| formula | symmetry | system | theory | cell volume per atom [Å^3/atom] |
|---|---|---|---|---|
| Sr2CuSi | Amm2 | - | r²SCAN | 28.1 |
| Ag2Hf(PO4)2 | P-3 | no spin | r²SCANh | 14.4 |